Calculated properties

formula	space group	system	theory	result
TiNbNi₂Zn₂	P3̄m1, no. 164	-	r²SCAN+SOC	mean density of states in a window of roughly ±0.2 eV centred on EF 0.423 states/eV per atom
BiGaSe2Te	P21/m	at 3 GPa	rVV10	mean density of states in a window of roughly ±0.2 eV centred on EF 0.102 states/eV per atom
BaSc₂Y	P4/mmm, no. 123	-	rMS-RPBEl	mean density of states in a window of roughly ±0.2 eV centred on EF 1.999 states/eV per atom; average Fermi velocity 1.835 10⁵ m/s
YHfZr₂	P4/mmm, no. 123	-	PBEsol+SOC	mean density of states in a window of roughly ±0.2 eV centred on EF 1.514 states/eV per atom; average Fermi velocity 3.583 10⁵ m/s